When Na3BiSiO4(CO3) in P2_1/m is calculated with r2SCAN, the nearest neighbours (C–O) is 1.28 Å, the nearest neighbours (Si–O) is 1.63 Å, the nearest neighbours (Bi–O) is 2.20 Å and the nearest neighbours (Na–O) is 2.32 Å. We ran r2SCAN on Y2Pt4AuSi3 in P-4m2 and found that its nearest neighbours (Pt–Si) is 2.28 Å, its nearest neighbours (Pt–Au) is 2.67 Å and its nearest neighbours (Y–Pt) is 3.04 Å. When WMn3Pt12 in P4/mmm is calculated with r2SCAN, the nearest neighbours (Mn–Pt) is 2.73 Å, the nearest neighbours (Pt–Pt) is 2.74 Å and the nearest neighbours (W–Pt) is 2.74 Å. When half-Heusler ScAuPb is calculated with r2SCAN, the nearest neighbours (Au–Pb) is 2.85 Å and the nearest neighbours (Sc–Au) is 2.85 Å.